c-BN, Zn incorporated on the B sublattice, charge 0, spin 1/2, about C3v symmetry, nucleus: B with 4 N at 1.53 to 1.57 Å, 1.53 Å from the atom with the most spin, mean of 3 alike; PBEsol on HSE06 geometries; ¹¹B Fermi contact term A_iso -8.00 MHz; b(¹¹B) (A∥ = a + 2b) 0.92 MHz; e²qQ/h for ¹¹B 0.26 MHz; Voronoi spin population of the atom 0.001 electrons